Calculated properties

Calculations on a neutral Hg vacancy (site 1 of 2) in CdHg2S3 in P3m1 (24-atom cell, from the pure elements) with PET-OMat-S+D3(BJ) (machine-learned potential) yield a defect formation enthalpy ΔHf of 2.58 eV. With LAK, we obtain for neutral antisite Hf on the Zr sublattice (Hf_Zr) in HfZrO4 (hafnium zirconium oxide) in Pc, #7 (24-atom cell, from the pure elements) (remark: doubtful: it includes the strain energy of another functional's geometry) a defect formation enthalpy ΔHf of -0.42 eV. With PET-OMat-S+D3(BJ) (machine-learned potential), we obtain for a neutral Te vacancy in CdHgSeTe in P3m1 (36-atom cell, from the pure elements) a defect formation enthalpy ΔHf of 1.35 eV. With PET-OMat-S (machine-learned potential), we obtain for neutral antisite P on the As sublattice (P_As) (next to 1 Al and 3 In) in Al2As4In3P in Cm, #8 (30-atom cell, from the pure elements) a defect formation enthalpy ΔHf of -0.15 eV.